First-principles data

Crystal & System & Method & Remark & Result \\
\hline
InGaZnO$_4$ in the amorphous phase & In atom (bonded to 6 O; to 5 O without the defect; 3.20 Å from the defect) at interstitial H (charge -1; as a hydroxyl; nearest metals Ga at 2.4 Å, In at 2.5 Å, In at 2.7 Å, In at 2.9 Å and In at 3.1 Å) & LAK on r2SCAN geometries & such values missed their lab check, which had only other elements; a learned potential made the glass; metals trap two of the electrons, and in HSE06 such forms are almost never as stable as charge +1; includes a lasting rearrangement of the glass & C_Q(¹¹⁵In) -214 MHz \\
In$_2$O$_3$ in the amorphous phase & In atom (bonded to 5 O; to 6 O without the defect; 3.18 Å from the defect) at an O vacancy holding two H (charge 0; as two H on metals; the missing O was bonded to 4 In; nearest metals In at 2.1 Å, In at 2.4 Å, In at 2.7 Å, In at 2.8 Å and In at 3.5 Å) & HSE06 on r2SCAN geometries & such values missed their lab check, which had only other elements; a learned potential made the glass; includes a lasting rearrangement of the glass & C_Q(¹¹⁵In) 188 MHz \\
non-crystalline In–Ga–Zn oxide with [In]:[Ga]:[Zn] = 1:2:1 & In atom (with a share of the trapped electrons; neighbours O at 2.08, 2.17, 2.34 and 2.34 Å; nearest metal In at 2.73 Å; 3.35 Å from the defect) at an O vacancy holding one H (charge -1; as H on metal; the missing O was bonded to 1 Ga and 3 Zn; nearest metals Zn at 1.7 Å, Zn at 1.8 Å, Zn at 2.3 Å, Ga at 2.8 Å and In at 3.5 Å) & r2SCAN & such values missed their lab check, which had only other elements; a learned potential made the glass; metals trap two of the electrons, and in HSE06 such forms are almost never as stable as charge +1 & C_Q(¹¹⁵In) -322 MHz; asymmetry parameter η of the electric field gradient tensor 0.46 \\
non-crystalline In–Ga–Zn oxide with [In]:[Ga]:[Zn] = 10:1:1 & In atom (bonded to 5 O at 2.06 to 2.41 Å), defect-free, quenched sample 2 & r2SCAN with semicore states & such values missed their lab check, which had only other elements; a learned potential made the glass & C_Q(¹¹⁵In) 183 MHz \\
non-crystalline In–Ga–Zn oxide with [In]:[Ga]:[Zn] = 3:1:1 & In atom (bonded to 5 O; 3.86 Å from the defect) at an O vacancy (charge 0; the missing O was bonded to 2 In and 2 Zn; nearest metals In at 1.8 Å, Zn at 2.0 Å, Zn at 2.1 Å, In at 2.4 Å and Zn at 3.2 Å) & r2SCAN & such values missed their lab check, which had only other elements; a learned potential made the glass; the sign means little, as η is near 1 & C_Q(¹¹⁵In) -210 MHz; asymmetry parameter η of the electric field gradient tensor 0.95 \\
amorphous indium zinc oxide with an atomic In:Zn ratio of 1:3 & In atom (bonded to 5 O; to 6 O without the defect; 2.75 Å from the defect) at interstitial H (charge -1; as H on metal; nearest metals Zn at 1.6 Å, Zn at 1.9 Å, In at 2.7 Å, Zn at 2.9 Å and Zn at 2.9 Å) & r2SCAN & such values missed their lab check, which had only other elements; a learned potential made the glass; usually not the lowest form at this charge; includes a lasting rearrangement of the glass; the sign means little, as η is near 1 & C_Q(¹¹⁵In) 310 MHz; asymmetry parameter η of the electric field gradient tensor 0.93 \\
non-crystalline In–Ga–Zn oxide with [In]:[Ga]:[Zn] = 2:1:1 & In atom (neighbours O at 2.10, 2.12, 2.28, 2.32 and 2.34 Å; H at 1.82 Å; nearest metal In at 3.15 Å; 1.81 Å from the defect) at an O vacancy holding one H (charge -1; as H on metal; the missing O was bonded to 3 In and 1 Ga; nearest metals In at 1.8 Å, In at 2.4 Å, Ga at 2.6 Å, In at 3.5 Å and In at 3.6 Å) & r2SCAN & such values missed their lab check, which had only other elements; a learned potential made the glass; it may ionize in a larger cell; metals trap two of the electrons, and in HSE06 such forms are almost never as stable as charge +1; includes a lasting rearrangement of the glass & C_Q(¹¹⁵In) -285 MHz; asymmetry parameter η of the electric field gradient tensor 0.88 \\
non-crystalline In–Ga–Zn oxide with [In]:[Ga]:[Zn] = 3:1:2 & In atom (bonded to 6 O at 2.10 to 2.45 Å), defect-free, quenched sample 2 & HSE06 on r2SCAN geometries & such values missed their lab check, which had only other elements; a learned potential made the glass & C_Q(¹¹⁵In) -257 MHz \\